Computed values

HSE06 on r²SCAN geometries predicts that a Ga atom (bonded to 4 O; 2.50 Å from the defect) at interstitial H (charge -1; as a hydroxyl; nearest metals Ga at 2.5 Å, In at 2.7 Å, In at 2.8 Å, In at 3.0 Å and Ga at 3.0 Å) in amorphous indium gallium zinc oxide with an atomic ratio of In:Ga:Zn = 2:3:1 (remark: such values missed their lab check; a learned potential made the glass; it may ionize in a larger cell; metals trap two of the electrons, and in HSE06 such forms are almost never as stable as charge +1) has a C_Q(⁷¹Ga) of -24.2 MHz.

DFT-r2SCAN gives a Ga atom (bonded to 5 O; 3.79 Å from the defect) at an O vacancy with one H 3.5 Å away (charge -1; as H on metal; the missing O was bonded to 2 In and 1 Ga; the metals nearest to the vacant site are In at 1.7 Å, In at 1.8 Å, In at 2.1 Å, In at 3.0 Å and In at 3.6 Å) in amorphous In-Ga-Zn oxide (In:Ga:Zn = 4:1:1) (remark: such values missed their lab check; a learned potential made the glass; it may ionize in a larger cell; metals trap two of the electrons, and in HSE06 such forms are almost never as stable as charge +1) a C_Q(⁷¹Ga) of -6.5 MHz and an EFG tensor asymmetry of 0.59.